Simulation summary

crystal, symmetry, method, result
HfTiSi2, Cmmm, optB86b-vdW, density of states within about 0.2 eV of the Fermi energy 0.507 states/eV per atom
Pb6SnTe7, R-3, SevenNet-0 (machine-learned potential), average volume per atom 35.1 Å3/atom